Simulation summary

polar orthorhombic (Pca21) HfO2 with Y on 6.25% of the cation sites and Nb on 6.25% of the cation sites, stress-free, one quasi-random Hf28Y2Nb2O64 cell, uniform polarization reversal with the polar and spacer layers swapping roles; HSE06 on r²SCAN+rVV10 geometries (remark: another path to the same state is lower); calculated E_gap (at the transition state): 5.09 eV
2×1 reconstruction of the clean Si(001) surface, reaction PH3(g) → PH2* + H* (dissociative adsorption; PH2 goes to the Si atom and H to the Sb atom) at the two atoms of one dimer (bare Si and bare Sb), 2.36 nm² cell; transition-state theory on rev-vdW-DF2//r²SCAN+rVV10 (remark: r2SCAN+rVV10 missed its lab check on barriers; the adsorbed state is at another site); log10[k(400 °C)/s⁻¹], starting from the adsorbed state: 3.7; log10[k(600 °C)/s⁻¹], starting from the adsorbed state: 5.8; log10[k(800 °C)/s⁻¹], starting from the adsorbed state: 7.1; log10[k(1000 °C)/s⁻¹], starting from the adsorbed state: 8.0